Simulation summary

1. gas-phase dissociative ionization e⁻ + Ir(thd)(CO) → Ir(thd)⁺ + CO + 2 e⁻, thd: 2,2,6,6-tetramethyl-3,5-heptanedionato: B2GP-PLYP-D3(BJ)//ωB97X-D3(BJ) (remark: not checked against measurements) thermochemical threshold at 0 K 10.03 eV
2. dimer-reconstructed Si(100)-(2×1) surface with each dimer atom capped by one H, etch step (*Si)2(*SiH)SiH + F2(g) → (*Si)2(*SiH)SiF + HF(g) (F2 replacing H), 1.18 nm² slab cell: r2SCAN+rVV10 (remark: this method missed its lab check on barriers; a lower path may exist; no saddle was found) ΔE‡ relative to the initial state 0.00 eV, maximum energy climb along the path through desorption, from any state to a later one 0.39 eV
3. fcc Ir(110) surface covered by a thin TiN layer quenched from the melt, layer atom density 45 per nm², sample mean (N = 2), simulation cell area 125 Å²: r2SCAN meta-GGA (remark: not checked against measurements; a learned potential made the layer; so thin a layer can crystallize, which makes the result depend on the cell) k∥-conserving fraction of electron reflection 0.53, proportion of electrons scattered into another band on reflection 0.37
4. Ti(NH₂)F₃ adsorbed on the N/Ti-terminated TiN(100) surface: rev-vdW-DF2 net Bader charge of the adsorbate -0.78 e, change in work function due to adsorption of one adsorbate per 1.07 nm² 0.33 eV, highest adsorbate normal-mode frequency (harmonic approximation) 3468 cm^-1
5. Ti at the coincidence interface of Al(111) with Ti-terminated TiN(111), one solute atom per 0.90 nm², matched at 13:12 surface cells, rotated by 16.1°, TiN strained by -1.7% and -1.7%: DFT (PBEsol) (remark: the same calculation in r2SCAN missed its lab check; an idealized interface, with no sites tried inside the TiN; may depend on the cell's size; the fracture surfaces are metastable; the conductor would break within itself first) Rice-Wang ΔW_sep per solute, solute retained on the cleaved TiN surface (< 0 embrittling) 2.29 eV
6. diffusion of the Al vacancy along the Σ5 (310)[001] symmetric tilt grain boundary in CsCl-type RhAl: DFT (PBEsol) (remark: not checked against measurements) migration activation energy Ea,m parallel to [001] 1.05 eV, migration activation energy Ea,m parallel to [13̄0] 3.26 eV, lowest-direction migration energy relative to bulk -1.10 eV, migration barrier in the easiest direction minus the bulk's, plus the segregation energy -1.35 eV
7. aqueous species Ga(C₂H₄NO₂)(OH)(H₂O)₃⁺, octahedral, singlet, ligand bound by 1 amine N and 1 carboxyl O; ligand, in any protonation state: glycinate: B3LYP-D4/C-PCM with no outer waters d(O–H) of the most positively charged hydrogen 0.973 Å, zero-point vibrational energy (ZPVE) 416.6 kJ/mol, CN_Ga 6
8. an adlayer of CO on Al/Ni-terminated NiAl(110), 0.94 nm² cell: rev-vdW-DF2 (remark: a forced packing, past saturation) work function Φ at 14.9 nm⁻² 5.97 eV, average net Bader charge on each adsorbate at 14.9 nm^-2 -0.40 e, work function Φ at 17.0 nm⁻² 5.68 eV, average net Bader charge on each adsorbate at 17.0 nm^-2 -0.34 e